Calculated properties

## lead tin selenide Pb4SnSe5 in R-3m, no. 166, (11-20) facet, d_slab = 4.4 Å
DFT (PBE) results
mean nearest-neighbor separation: 2.832 Å
separation of the film's two opposite outermost atomic planes: 1.972 Å
minimum nearest-neighbour distance: 2.762 Å

## ordered Si0.5Sn0.25Ge0.25 in P31m, no. 157
r2SCAN+rVV10 results
highest phonon frequency at q = 0 for the cell used in the calculation: 457.8 cm^-1
enthalpy of mixing ΔH_mix from the P-6m2 end members SiGe and SiSn: 12.80 meV/atom